Calculated properties

half-Heusler BiErPt, +2% (001) biaxial strain by PBEsol -> mean Fermi velocity 0.696 10⁵ m/s, spin polarisation near the Fermi level -90.35 %, largest spin moment on one atom 2.620 μB, mean in-plane stress, positive in tension 2.831 GPa
Ta2TiW (Fm-3m, No. 225) by LDA (VWN) (remark: doubtful) -> mean Fermi velocity 4.597 10⁵ m/s
RhTi2 (I4/mmm, No. 139), -3.6% (001) biaxial strain by HSE06 -> mean Fermi velocity 5.748 10⁵ m/s, energy relative to the unstrained cell 40.93 meV/atom, mean in-plane stress, positive in tension -12.23 GPa
AgIn2Pt (P4/mmm, No. 123) by r2SCAN+SOC (remark: doubtful) -> mean Fermi velocity 8.607 10⁵ m/s
BaF2Sr (R-3m, No. 166), +1.5% (0001) biaxial strain by r²SCAN (remark: doubtful) -> mean Fermi velocity 2.740 10⁵ m/s
Ba2SrCa (F-43m) by AM05+SOC (remark: doubtful) -> mean Fermi velocity 1.957 10⁵ m/s
SeTeY2 (R3m, No. 160), under uniaxial strain of +1.5% in the [11-20] direction, other dimensions fixed by LDA (remark: doubtful) -> mean Fermi velocity 2.760 10⁵ m/s
PdPtSr2 (Fm-3m, No. 225), fixed Ca2PtPd cell by PBEsol (remark: doubtful) -> mean Fermi velocity 3.299 10⁵ m/s
ScInGaAl (Pmmm) by PBEsol (remark: doubtful) -> mean Fermi velocity 5.960 10⁵ m/s
AgRuZn2 (P4/mmm, No. 123), fixed RuCuZn2 cell by r2SCAN+SOC (remark: doubtful) -> mean Fermi velocity 5.664 10⁵ m/s
InGaTe2 (P4/mmm), at 6 GPa by AM05 (remark: doubtful) -> mean Fermi velocity 8.411 10⁵ m/s
MnW3 (Fm-3m, No. 225) by PBEsol (remark: doubtful) -> mean Fermi velocity 3.162 10⁵ m/s